| Compound | Symmetry | Functional | me* [mₑ] |
|---|---|---|---|
| NaLiS₂ | P6₃/mmc | SCAN | 0.44 |
| CuTaO₃ | R3̄c | mBJ | 0.71 |